| Formula | Symmetry | System | Method | Result |
|---|---|---|---|---|
| HfNb7C2N6 | Pmm2 | 15 GPa | DFT (PBE) | electronic density of states near the Fermi level (within about 0.4 eV) 0.416 states/eV per atom |
| Pd12Sn3Sb | Pmm2 | - | r2SCAN meta-GGA | electronic density of states near the Fermi level (within about 0.4 eV) 0.414 states/eV per atom |
| VNbO4 | Cmmm | ferromagnetic | DFT (PBEsol) | electronic density of states near the Fermi level (within about 0.4 eV) 0.539 states/eV per atom; spin polarization around the Fermi energy 75.83 % |
| PdAu4Cu3Sn4 | C2/m | uniaxial ε_[001] = -3.6%, ε_⊥ = 0 | r²SCAN+SOC | electronic density of states near the Fermi level (within about 0.4 eV) 0.309 states/eV per atom |
| NbV3O8 | Cmmm | sheared by +3.38% between the [001] and [010] axes | r2SCAN meta-GGA | electronic density of states near the Fermi level (within about 0.4 eV) 0.377 states/eV per atom; spin polarization around the Fermi energy 99.67 %; largest on-site spin moment 1.386 μB |
| NiZnSSe | Cm | - | DFT-LDA | electronic density of states near the Fermi level (within about 0.4 eV) 0.863 states/eV per atom; largest on-site spin moment 0.000 μB |
| TaW5N6 | Pm | +0.8% biaxial strain in the (001) plane | DFT (PBE) | electronic density of states near the Fermi level (within about 0.4 eV) 0.482 states/eV per atom; E_strain 2.158 meV/atom; average in-plane stress (tensile positive) 4.360 GPa |
| V3W4N7 | P3m1 | -1.6% axial strain in the [0001] direction | r2SCAN meta-GGA | electronic density of states near the Fermi level (within about 0.4 eV) 0.419 states/eV per atom; E_strain 5.688 meV/atom; uniaxial tensile stress (negative in compression) -11.84 GPa |
| TiMn2 | P63/mmc | - | rSCAN | electronic density of states near the Fermi level (within about 0.4 eV) 1.195 states/eV per atom |
| MnCoNi2 | Pmmm | +0.5% axial strain in the [001] direction | PW91 | electronic density of states near the Fermi level (within about 0.4 eV) 1.188 states/eV per atom; largest on-site spin moment 2.886 μB |
| WMo6C7 | Cm | +2% (100) biaxial strain, out-of-plane dimension fixed | DFT (PBE) | electronic density of states near the Fermi level (within about 0.4 eV) 0.236 states/eV per atom; average in-plane stress (tensile positive) 15.22 GPa |
| Hf2TiNb3N6 | P3m1 | - | DFT-LDA | electronic density of states near the Fermi level (within about 0.4 eV) 0.403 states/eV per atom |